DFT results

According to PBE0-D3(BJ), the gas-phase reaction TaCl5(NMe3) → TaCl5 + NMe3 (remark: not checked against measurements) has a bond dissociation enthalpy at 298 K of 93.0 kJ/mol and a reaction entropy at 298 K and 1 bar of 167 J/(mol K). According to harmonic transition-state theory on optB88-vdW//rev-vdW-DF2, the reaction MoCp2Cl2* + Si* → MoCp2Cl* + SiCl* on Mo(110) (remark: the same calculation in rev-vdW-DF2 missed its lab check on barriers; the barrier may be too low, as DFT didn't follow the whole path; the barrier may be far too high, as the path may not begin at the reactant's lowest pose) has a log10 of the forward rate constant in s⁻¹ (200 °C, per site at unit coverages) of -0.9, a log10 of the forward rate constant in s⁻¹ (300 °C, per site at unit coverages) of 1.5, a log10 of the forward rate constant in s⁻¹ (400 °C, per site at unit coverages) of 3.3 and a log10 of the backward rate constant in s⁻¹ (300 °C, per site at unit coverages) of -18.5. At the transition-state theory on optB88-vdW//r2SCAN+rVV10 level, tricarbonyl(trimethylenemethane)ruthenium adsorbed on a full inhibitor layer of butanal (bound by butanal → C4H7O* + ½ H2; 3.8 per nm²), less one molecule per cell, on pristine Ru(0001) (lateral cell area: 1.57 nm²) (remark: not checked against measurements; with estimated vibrations) shows a Arrhenius activation energy of molecular desorption (250 °C) of 0.52 eV, a log10 of the rate constant of molecular desorption in s⁻¹ (150 °C) of 11.4 and a log10 of the rate constant of molecular desorption in s⁻¹ (250 °C) of 12.6. According to DFT (r2SCAN), an In vacancy defect (Vac_In) in ZB InP (total magnetic moment 2 μB for q = -1 and 1 μB for q = -2) (remark: the same atoms are lower as another defect; the spin is unsure; such values missed their lab check) has an effective phonon energy (charge -1, along the -1/-2 configuration coordinate) of 9 meV, a relaxation energy (charge -2, from the geometry of charge -1) of 0.18 eV, a Huang Rhys factor (charge -2, from the geometry of charge -1) of 14 and an effective phonon energy (charge -2, along the -1/-2 configuration coordinate) of 12 meV. According to HSE06 on r2SCAN+rVV10 geometries, the antipolar Pbca phase of HfO2 with 6.25% of the cations replaced by Y, another 3.12% by Ce and 1.56% of the O atoms removed for charge compensation (fully relaxed, single Hf29Y2CeO63 SQS) (remark: not checked against measurements) has an energy relative to the polar Pca21 phase of -4.6 meV per formula unit. At the rev-vdW-DF2 level, CH3CNCH2 on the mixed cobalt/silicon-terminated CoSi2 (110) surface shows a shortest bond from adsorbate C to surface Si of 1.99 Å, a shortest bond from adsorbate N to surface Si of 1.79 Å, a shortest bond from adsorbate C to surface Co of 1.92 Å, a C-H bond length within the adsorbate of 1.10 Å, a longest C-N bond length within the adsorbate of 1.45 Å and a C-C bond length within the adsorbate of 1.50 Å. According to r2SCAN+rVV10, free-standing monolayer h-BN with a four-atom hole (one N and its three neighbours) whose 6 rim atoms each carry one H, plus one adsorbed Mn atom (remark: not checked against measurements) has a barrier to pass through the sheet from where it lands of 1.11 eV. At the HSE06//r2SCAN+rVV10 level, initially bare wurtzite ZnO (10-10) (1.5 nm⁻² O → S) (lateral cell area of 1.34 nm²) shows a shift of the vacuum level from the unmodified surface (against the potential deep in the slab) of 0.26 eV. At the PBE0-D3(BJ)//ωB97X-D3(BJ) level, e + GaO → Ga+ + O- + e (ion-pair production, gas phase) (remark: not checked against measurements) shows a thermochemical threshold energy at 0 K of 8.71 eV. At the HSE06-D3(BJ)//r2SCAN+rVV10 with a CCSD(T) cluster correction level, the etch step (*Ge)SiHF2 + HF(g) → *GeH + SiHF3(g) (HF breaking the last Si-Ge back bond) on Ge(111) with a monolayer of H (one on each outermost Ge atom) (periodic slab with a lateral area of 1.25 nm²) (remark: not checked against measurements) shows an adsorption energy before reaction (negative if bound) of -0.21 eV, a reaction energy (from the separated reactants to the separated products) of -1.28 eV, a reaction energy (from the separated reactants to the adsorbed products, before desorption) of -1.45 eV and a desorption energy of the gaseous product of 0.18 eV. According to transition-state theory on optB88-vdW//r2SCAN+rVV10, MoCl5 adsorbed on a full inhibitor layer of bis(dimethylamino)dimethylsilane (bound by SiMe2(NMe2)2 → SiC4H12N* + C2H6N*; 1.3 per nm²), less one molecule per cell, on pristine W(110) (lateral cell area: 1.48 nm²) (remark: not checked against measurements; with estimated vibrations) has a Arrhenius activation energy of molecular desorption (400 °C) of 5.90 eV, a log10 of the rate constant of molecular desorption in s⁻¹ (250 °C) of -38.2, a log10 of the rate constant of molecular desorption in s⁻¹ (400 °C) of -25.5 and a log10 of the rate constant of molecular desorption in s⁻¹ (550 °C) of -17.5. At the HSE06 on r2SCAN geometries level, a Zn atom (bonded to 5 O; 3.73 Å from the defect) at an O vacancy (charge +2; the missing O was bonded to 2 In, 1 Ga and 1 Zn; nearest metals Ga at 2.2 Å, Zn at 2.4 Å, In at 2.4 Å, In at 3.0 Å and Zn at 3.4 Å) in amorphous InGaZnO4 (remark: such values missed their lab check; a learned potential made the glass) shows a quadrupole coupling C_Q of ⁶⁷Zn of 16.5 MHz. According to DFT (r2SCAN), Co at the Σ27 (115)[1-10] symmetric tilt grain boundary in fcc Cu (substitutional solute on the Cu site, 1.0 atoms nm⁻²) (remark: may depend on the cell's size; the solute's site lies off the boundary plane) has a shortest Co-Cu distance of 2.53 Å and an expansion normal to the boundary, relative to the clean one of 0.00 Å. At the HSE06 + transition-state theory with a kT/h prefactor level, a C DB (C3≡C•, central C on a top-layer Si site) near the SiO2/4H-SiC interface (polar faces, model 4) (0.9 Å into the 4H-SiC from interface 1, the Si face, (0001), of 4H-SiC against SiO2, total charge 0, reaction: C-H + H′2 → C-H′ + HH′) (remark: one path at one site in one model; this method missed its lab check) shows a log10 of the zero-point-corrected forward rate per second (at 125 °C) of -39.9, a log10 of the zero-point-corrected forward rate per second (at 400 °C) of -18.1, a log10 of the zero-point-corrected reverse rate per second (at 125 °C) of -39.9 and a log10 of the zero-point-corrected reverse rate per second (at 400 °C) of -18.1. At the hybrid DFT (HSE06) level, a defect pair of a B-on-Si substitution and an Al-on-Si substitution (B_Si–Al_Si) in alpha-quartz SiO2 (charge -1, spin 1/2, about C1 symmetry, nucleus: O with 1 B at 1.44 Å and 1 Si at 1.59 Å, 2.35 Å from the atom with the most spin) (remark: HSE06, which gave the structure, may spread the hole too far) shows a net p spin on the atom (in its PAW sphere) of 0.044 electrons. According to ωB97M-V//r2SCAN+rVV10, the etch step *Hf + *NH2 + HBr(g) → *Hf-Br + NH3(g) (HBr turning NH2 into NH3) on monoclinic HfO2(001) after amination, with 3.8 bridging NH2 and 3.8 bridging OH per nm² (lateral cell area of 1.06 nm²) (remark: not checked against measurements; a better way to the gas may need less; the surface is metastable, as it has a lower form) has a desorption energy of the gaseous product of 1.27 eV.